{"compound": "nitrogen vacancy (V_N) in the vicinity of the Al2O3/Al0.25Ga0.75N(0001) interface", "system": "6.1 Å into the Al0.25Ga0.75N from interface 2, the N face, (000-1), of Al0.25Ga0.75N against Al2O3, at a site bonded to 4 Ga", "method": "DFT-HSE06", "remark": "one site in one model; a metastable level; this method missed its lab check; includes rebonding", "vertical trap level above E_V of Al0.25Ga0.75N, charge state +1 → 0 [eV]": 4.27, "structural relaxation energy after vertical charging, q = +1 to q = 0 [eV]": 0.87, "vertical trap level above E_V of Al0.25Ga0.75N, charge state 0 → +1 [eV]": 2.38, "structural relaxation energy after vertical charging, q = 0 to q = +1 [eV]": 1.02, "1D configuration coordinate offset ΔQ, charge states +1/0 [amu^½ Å]": 7.2}
{"compound": "V_Al near the SiO2/Al0.25Ga0.75N interface on the polar faces of Al0.25Ga0.75N", "system": "3.1 Å into the Al0.25Ga0.75N from interface 1, the metal face, (0001), of Al0.25Ga0.75N against SiO2, at a site bonded to 4 N", "method": "DFT-HSE06", "remark": "one site in one model; not converged with the cell's size; this method missed its lab check", "vertical trap level above E_V of Al0.25Ga0.75N, charge state -1 → -2 [eV]": 2.60, "structural relaxation energy after vertical charging, q = -1 to q = -2 [eV]": 0.73, "vertical trap level above E_V of Al0.25Ga0.75N, charge state -2 → -1 [eV]": 1.23, "structural relaxation energy after vertical charging, q = -2 to q = -1 [eV]": 0.64, "1D configuration coordinate offset ΔQ, charge states -1/-2 [amu^½ Å]": 2.3}